First-principles data

[r2SCAN] B19 MgCd (remark: metallic, and in good metals electrons carry most of the heat): electronic thermal conductivity by Wiedemann Franz at 300 K = 110 W/(m K), bulk over shear modulus = 1.85, longitudinal sound speed = 4.02 km/s, transverse sound speed = 2.25 km/s, mean sound speed = 2.51 km/s, Debye temperature = 271 K, minimum lattice thermal conductivity = 0.63 W/(m K)
[r2SCAN] Ba₂AlSn₂ (Ibam): mean interband ε2 from 800 to 2500 nm = 8.3